formula; space group; theory; result
ordered PbZr0.5Ti0.5O3; R3m; HSE03; computed electronic band gap 3.9 eV
ordered Ta0.25Nb0.75S2; P2/m; GGA-PBEsol; electronic density of states near the Fermi level (within about 0.4 eV) 0.553 states/eV per atom